First-principles data

RPBE gives a (1 1 0)-oriented L10 FePd surface (space group P4/mmm, no. 123) (9.4 Å film) a density of states within about 0.2 eV of the Fermi level of 0.858 states/eV per atom, a spin polarisation near the Fermi level of -59.26 % and a largest spin moment on one atom of 3.082 μB. DFT (r2SCAN) gives the (001) surface of orthorhombic PtSi (space group Pnma) (8.9 Å film) a density of states within about 0.2 eV of the Fermi level of 0.353 states/eV per atom. RPBE gives a (111)-oriented slab of Fe3Ga (about 8 Å thick, with Pt for the outermost Fe) a density of states within about 0.2 eV of the Fermi level of 0.679 states/eV per atom, a spin polarisation near the Fermi level of -39.07 % and a largest spin moment on one atom of 2.611 μB. DFT (r2SCAN) predicts that a (001)-oriented slab of GaAl2 (about 9 Å thick ({111} on the underlying cubic axes)) has a density of states within about 0.2 eV of the Fermi level of 0.418 states/eV per atom. PBE+rVV10L predicts that a (1 1 0)-oriented IrCuAl2 surface (space group Cmme, no. 67) (4.3 Å film) has a density of states within about 0.2 eV of the Fermi level of 0.588 states/eV per atom. DFT (r2SCAN) gives a (0001)-oriented omega-Zr surface (space group P6/mmm, no. 191) (5.2 Å film) a density of states within about 0.2 eV of the Fermi level of 1.355 states/eV per atom. rSCAN predicts that a (11-20)-oriented PdAu surface (space group R-3m, no. 166) (8.4 Å film) has a density of states within about 0.2 eV of the Fermi level of 0.909 states/eV per atom. DFT (PBE) gives the (001) surface of RhNi2Al3 (space group C2/m) (18.7 Å film) a density of states within about 0.2 eV of the Fermi level of 0.480 states/eV per atom. DFT (PBE) gives a (0 1 0)-oriented costibite CoSbS surface (space group Pmn21, no. 31) (9.7 Å film) (remark: doubtful) a density of states within about 0.2 eV of the Fermi level of 0.312 states/eV per atom. RPBE predicts that a (0 0 1)-oriented fcc Pt surface (5.9 Å film) has a density of states within about 0.2 eV of the Fermi level of 1.769 states/eV per atom. revPBE+D3(BJ) predicts that a (1 1 0)-oriented NaCl-type InTe surface (13.1 Å film) (remark: doubtful) has a density of states within about 0.2 eV of the Fermi level of 0.480 states/eV per atom. DFT-LDA gives the (100) surface of FeCoNi (space group C2/m) (11.9 Å film) (remark: doubtful) a density of states within about 0.2 eV of the Fermi level of 1.507 states/eV per atom and a spin polarisation near the Fermi level of 3.84 %. RPBE gives a (1 1 1)-oriented face-centered cubic Pd surface (13.4 Å film) a density of states within about 0.2 eV of the Fermi level of 2.214 states/eV per atom. DFT (r2SCAN) gives a (11-20)-oriented slab of NiCu (about 7 Å thick ({110} on the underlying cubic axes)) a density of states within about 0.2 eV of the Fermi level of 0.751 states/eV per atom, a spin polarisation near the Fermi level of -60.18 % and a largest spin moment on one atom of 0.687 μB. DFT (PBEsol) predicts that a (001) film of BaSi (about 10 Å thick) has a density of states within about 0.2 eV of the Fermi level of 0.761 states/eV per atom. DFT (PBE) gives a (0001)-oriented W3Mo surface (space group R-3m, no. 166) (4.6 Å film) (remark: doubtful) a density of states within about 0.2 eV of the Fermi level of 0.657 states/eV per atom. DFT (r2SCAN) predicts that a (1 1 0)-oriented Li surface (space group Im-3m, no. 229) (9.7 Å film) has a density of states within about 0.2 eV of the Fermi level of 0.470 states/eV per atom. DFT-LDA predicts that a two-dimensional (2D) nanosheet of ZrTe2 (space group P-3m1, no. 164) (3 layers) has a density of states within about 0.2 eV of the Fermi level of 0.334 states/eV per atom. PBE+D4 gives a (11-20)-oriented In2PSb surface (space group R-3m, no. 166) (6.0 Å film) a density of states within about 0.2 eV of the Fermi level of 0.670 states/eV per atom. DFT-LDA gives a (1 1 0)-oriented DyLaCdZn surface (space group F-43m, no. 216) (5.2 Å film) a density of states within about 0.2 eV of the Fermi level of 3.256 states/eV per atom, a spin polarisation near the Fermi level of -61.05 % and a largest spin moment on one atom of 4.512 μB. DFT-LDA gives a (11-20)-oriented slab of AuAg (about 9 Å thick ({110} on the underlying cubic axes), with Hg for the outermost Ag) a density of states within about 0.2 eV of the Fermi level of 0.319 states/eV per atom. DFT (r2SCAN) predicts that a (010)-oriented slab of CrAs (about 7 Å thick) has a density of states within about 0.2 eV of the Fermi level of 0.375 states/eV per atom, a spin polarisation near the Fermi level of 91.25 % and a largest spin moment on one atom of 3.378 μB. BLYP gives a (1 0 0)-oriented Hf2Pd surface (space group I4/mmm, no. 139) (8.2 Å film) a density of states within about 0.2 eV of the Fermi level of 0.796 states/eV per atom. DFT (PBE) predicts that a (111)-oriented slab of NiSi2 (about 9 Å thick, with V for the outermost Si) has a density of states within about 0.2 eV of the Fermi level of 0.625 states/eV per atom, a spin polarisation near the Fermi level of 67.64 % and a largest spin moment on one atom of 1.185 μB.